Simulation summary

NaBaAgSnTe3S (space group P1) by DFT (PBEsol) (remark: doubtful) => electron band mass 0.68 mₑ
Mg2Hg2ZnS5 (space group R3m) by HSE06 hybrid DFT => electron band mass 0.18 mₑ
AuAlS2 (space group R-3m) by HSE06+D3(BJ) => electron band mass 0.31 mₑ
TlSeS (space group P21/c) by r2SCAN meta-GGA => electron band mass 0.69 mₑ
Lu2S2Se (space group Immm) by optB88-vdW => electron band mass 0.38 mₑ
CaMg2As2O8 (space group P-3) by HSE06 hybrid DFT => electron band mass 0.46 mₑ
KICl (space group Cm) by r2SCAN meta-GGA (remark: doubtful) => electron band mass 1.16 mₑ
ScHOSe (space group P2_1/m) by DFT (PBEsol) => electron band mass 1.16 mₑ
SrGeSeO6 (space group P312) by r2SCAN+D3(BJ)-ATM => electron band mass 0.58 mₑ
YAgTeSe (space group Cmm2) by TASK => electron band mass 0.39 mₑ
Na2MoOF5 (space group I4mm) by DFT (PBEsol) (remark: doubtful) => electron band mass 6.16 mₑ
HgGaAlTe2Se2 (space group C2) by r2SCAN+D3(BJ) (remark: doubtful) => electron band mass 0.22 mₑ
Ag2SiTe3 (space group P2_1/c) by r2SCAN meta-GGA => electron band mass 0.49 mₑ
Y3CuO6 (space group P-1) by DFT (PBEsol) => electron band mass 2.17 mₑ
HfGe5N8 (space group F-43m) by r2SCAN meta-GGA => electron band mass 0.20 mₑ
CsK2Tl3I6 (space group Cm) by DFT (PBEsol) => electron band mass 0.36 mₑ
Rb2Li2SeTe (space group P4mm) by mBJ => electron band mass 0.35 mₑ
B3Al2As4Sb (space group R3m) by TM (remark: doubtful) => electron band mass 0.40 mₑ
YSc3S8 (space group P1) by DFT (PBEsol) => electron band mass 0.42 mₑ
CaZn2SeO6 (space group R3) by r2SCAN+D3(BJ) => electron band mass 0.37 mₑ
AlVO4 (space group F-43m) by r2SCAN meta-GGA => electron band mass 3.40 mₑ
In2Ga2Te5Se (space group Cm) by r2SCAN+D3(BJ) => electron band mass 0.14 mₑ
CsMgAgSe2 (space group Cmme) by DFT (PBEsol) (remark: doubtful) => electron band mass 0.39 mₑ
K3AgAu2Cl6 (space group C2/m) by DFT (PBEsol) => electron band mass 0.66 mₑ